1. BaAg3Te3 (R-3, rhombohedral), neutral V_Ba defect, relative to the pure elements, supercell of 28 atoms: DFT-PBEsol energy of formation 4.5 eV
2. BaScIrO6 (P312, trigonal), (11-20) surface, 5.3 Å thick: hybrid DFT (HSE06) (remark: doubtful: this k-mesh is coarse for a metal) ionization potential 7.2 eV
3. LiFeO3 (Pnna, orthorhombic): hybrid DFT (HSE06) (remark: not the ground state; doubtful) computed energy band gap 0.9 eV
4. BaCo2S3 (Cmcm, orthorhombic), As_S defect (4-fold site), sublattice concentration 1/12: hybrid DFT (HSE06) (remark: doubtful: the result may owe much to the strain of another method's geometry) net spin magnetization integrated over the cell 19 Bohr magnetons, maximum atom-resolved spin moment 2.320 Bohr magnetons
5. Sc8C3Se4O (R-3m, rhombohedral), neutral V_Sc defect (next to 2 C and 1 O), relative to the pure elements, supercell of 32 atoms: r2SCAN+SOC (remark: doubtful: it includes the strain energy of another functional's geometry) energy of formation 3.5 eV
6. Cu2CdSiS4 (Pmn21, orthorhombic), Cr_Cd defect, sublattice concentration 1/4: DFT-PBEsol net spin magnetization integrated over the cell 4 Bohr magnetons, maximum atom-resolved spin moment 3.316 Bohr magnetons
7. Ti2NbC2N (I4mm): PET-OMat-S (machine-learned potential) C44 141.9 GPa, Poisson's ratio (Voigt–Reuss–Hill average) 0.242, longitudinal sound speed in the polycrystalline material 9.029 km/s, polycrystalline transverse sound velocity 5.267 km/s, Debye temperature (elastic) 794.5 K
8. Pb4SnS4Se (Cm, monoclinic), (010) surface, 6.3 Å thick: DFT (r2SCAN) computed energy band gap 0.5 eV